compound, space group, case, theory, result
Ag4TeSe2S3, C2/m, -, HSE, "near-Fermi-level density of states (DOS, window half-width ≈ 0.4 eV) 0.413 states/eV per atom"
Cu2NiAl3, #123, -, DFT-LDA, "near-Fermi-level density of states (DOS, window half-width ≈ 0.4 eV) 0.227 states/eV per atom"
Ru8BeSn15, #44, -, r²SCAN, "near-Fermi-level density of states (DOS, window half-width ≈ 0.4 eV) 0.592 states/eV per atom"
C15 ZrMo2, Fd-3m, -, WC, "near-Fermi-level density of states (DOS, window half-width ≈ 0.4 eV) 0.645 states/eV per atom"
Sr5Ag2In, #69, "neutral Sr vacancy (4-fold site), cell size N_atoms = 32", HSE, "near-Fermi-level density of states (DOS, window half-width ≈ 0.4 eV) 0.603 states/eV per atom"
Zr6MnIn2, #189, "neutral In-on-Zr antisite (14-fold site), cell size N_atoms = 27", r2SCAN+rVV10, "near-Fermi-level density of states (DOS, window half-width ≈ 0.4 eV) 0.979 states/eV per atom"
Mn3CoAl4, #123, "Cd substitutional on Al (12-fold site), 1 of 16 replaced", DFT-LDA, "near-Fermi-level density of states (DOS, window half-width ≈ 0.4 eV) 0.574 states/eV per atom; DOS spin polarization near EF -35.28 %; total spin moment per cell 30.54 Bohr magnetons; largest on-site spin moment 2.833 Bohr magnetons"
HfPtNi4, #216, "Au substitutional on Pt, 1 of 4 replaced", AM05, "near-Fermi-level density of states (DOS, window half-width ≈ 0.4 eV) 1.097 states/eV per atom"
AuCu4Zn4, #139, "Hg substitutional on Zn, 1 of 12 replaced", GGA-PBEsol, "near-Fermi-level density of states (DOS, window half-width ≈ 0.4 eV) 0.291 states/eV per atom"
Ti2NbMo3N6, #146, "Zr substitutional on Ti (site 1 of 2), 1 of 8 replaced", HSE, "near-Fermi-level density of states (DOS, window half-width ≈ 0.4 eV) 0.276 states/eV per atom"
TiIrGe, #187, "neutral C interstitial defect, cell size N_atoms = 36", HSEsol, "near-Fermi-level density of states (DOS, window half-width ≈ 0.4 eV) 0.430 states/eV per atom"
Ti3Co2Cu3, #189, "Au substitutional on Cu, 1 of 9 replaced", TASK, "near-Fermi-level density of states (DOS, window half-width ≈ 0.4 eV) 0.561 states/eV per atom"
In3Te, #62, -, HSE, "near-Fermi-level density of states (DOS, window half-width ≈ 0.4 eV) 0.316 states/eV per atom"
Hf4AlP, #97, "Ti substitutional on Hf, 1 of 16 replaced", HSE, "near-Fermi-level density of states (DOS, window half-width ≈ 0.4 eV) 0.318 states/eV per atom"
BaSrCd2, #160, -, SOGGA11, "near-Fermi-level density of states (DOS, window half-width ≈ 0.4 eV) 0.932 states/eV per atom"
Ti2Ir2Co2ZnAl, #115, "neutral Zn-on-Ti antisite (site 1 of 2), cell size N_atoms = 32", r2SCAN+rVV10, "near-Fermi-level density of states (DOS, window half-width ≈ 0.4 eV) 0.398 states/eV per atom; DOS spin polarization near EF 20.10 %; total spin moment per cell 4.081 Bohr magnetons; largest on-site spin moment 1.063 Bohr magnetons"
Sn2Pt3S2Se8, #156, -, rVV10, "near-Fermi-level density of states (DOS, window half-width ≈ 0.4 eV) 0.218 states/eV per atom"
HfTaSb2, P21, -, r²SCAN, "near-Fermi-level density of states (DOS, window half-width ≈ 0.4 eV) 0.456 states/eV per atom; G_VRH 66.05 GPa; Young's modulus (Voigt–Reuss–Hill average) 170.5 GPa; mixing enthalpy with respect to P213 HfSb and P213 TaSb -6.161 meV per atom; νH 0.290; polycrystalline longitudinal sound velocity 4.318 km s⁻¹"
TaMoS2Te2, #6, -, DFT-LDA, "near-Fermi-level density of states (DOS, window half-width ≈ 0.4 eV) 0.569 states/eV per atom"
SrMg6Al2, #123, -, MS-B86bl, "near-Fermi-level density of states (DOS, window half-width ≈ 0.4 eV) 0.401 states/eV per atom"
Ca2RhAgN, #123, -, optB86b-vdW, "near-Fermi-level density of states (DOS, window half-width ≈ 0.4 eV) 0.388 states/eV per atom"
W2Mo2Co, #1, -, r²SCAN, "near-Fermi-level density of states (DOS, window half-width ≈ 0.4 eV) 0.711 states/eV per atom; DOS spin polarization near EF 1.98 %; largest on-site spin moment 1.843 Bohr magnetons"
HfFe4Al, #216, "neutral Hf vacancy, cell size N_atoms = 24", WC, "near-Fermi-level density of states (DOS, window half-width ≈ 0.4 eV) 0.893 states/eV per atom; DOS spin polarization near EF 0.06 %; total spin moment per cell 24.01 Bohr magnetons; largest on-site spin moment 1.614 Bohr magnetons"
YSc2Rh3, #123, "Au substitutional on Rh (13-fold site), 1 of 12 replaced", r²SCAN, "near-Fermi-level density of states (DOS, window half-width ≈ 0.4 eV) 0.455 states/eV per atom"